Computed values

MgCdSi2P4 (I-4, #82) was studied in DFT-HSE06, where its calculated bandgap equals 2.11 eV.
Within r²SCAN+D3(BJ), KNaYScTe4 (P2/m, #10) is found to have an E_f of -1.53 eV atom⁻¹.
Ge2Si (P-3m1) (-1.5% biaxial strain in the (0001) plane) was studied in MS2, where its energy difference ΔE with respect to the unstrained lattice equals 6.600 meV/atom and its average of the two in-plane principal stresses (tension taken as positive) equals -3.216 GPa.
NaGeNO (Pmmn, #59) was studied in DFT-PBEsol, where its VRH shear modulus G equals 90.11 GPa, its Young's modulus E in the Hill approximation equals 216.6 GPa, its ν_H equals 0.202, its polycrystalline longitudinal sound velocity equals 6.902 km/s and its polycrystalline transverse sound velocity equals 4.218 km/s.
Within DFT-PBEsol, MgZn2Se3 (P-4m2, #115) is found to have a total (electronic + ionic) dielectric constant of 9.2.
Within MACE-MPA-0 (machine-learned potential), CuAuSn (I4/mmm, #139) is found to have an E_f of -0.09 eV atom⁻¹.
Within DFT-r2SCAN, AlB7N8 (P3m1, #156) (-1% (0001) biaxial strain) is found to have a mean atomic volume of 6.3 A^3/atom.
TaNb6In (Pm-3) was studied in SOGGA11, where its lowest Γ-point phonon frequency excluding acoustic modes (imaginary reported as negative) equals 73.00 cm⁻¹.